Computed values

Formula; Symmetry; Theory; Remark; Result
AlMnZr; Amm2, orthorhombic; r2SCAN+rVV10; the magnetic order is undecided; "maximum local magnetic moment 3.44 Bohr magnetons; volume magnetization μ0M 0.26 T; magnitude of the spin polarization at the Fermi level 0.00 %; energetic preference for ferromagnetism over the lowest-lying alternative ordering -13 meV per magnetic atom"
Ca3Mo2O7; Cc; r2SCAN+U+rVV10; -; "maximum local magnetic moment 1.04 Bohr magnetons; volume magnetization μ0M 0.00 T; energetic preference for ferromagnetism over the lowest-lying alternative ordering -41 meV per magnetic atom"